{"formula": "La2Ni8SiGe", "sg": "Immm", "xc": "SevenNet-0 (machine-learned potential)", "remark": "without LO-TO splitting", "top optical phonon [cm⁻¹]": 317}
{"formula": "Ga2Al5As2Sb5", "sg": "R3m", "case": "+2.4% uniaxial strain along [0001]", "xc": "HSE06", "remark": "without LO-TO splitting", "top optical phonon [cm⁻¹]": 355}